formula; space group; method; compression modulus [GPa]
hafnium disilicide (HfSi₂); Fddd; r2SCAN meta-GGA; 141